1. Si2CGe (R3m, #160): PW91 (remark: doubtful: it includes the strain energy of another functional's geometry) energy of formation 0.40 eV per atom
2. Pt2SSe2Te (P3m1, #156): vdW-DF-cx (remark: doubtful: it includes the strain energy of another functional's geometry) energy of formation -0.35 eV per atom